Calculated properties

Crystal & Symmetry & Case & Functional & Result \\
\hline
MgCdZnTe3 & P63mc & Cl substituting for Te (next to 1 Cd and 3 Mg), 1 in 18 & PET-OMAD-S+D3(BJ) (machine-learned potential) & substitution energy -0.75 eV \\
Hg$_{2}$SO$_{4}$ & P2/c & - & r2SCAN+D3(BJ) & conduction-band effective mass 0.38 m_0 \\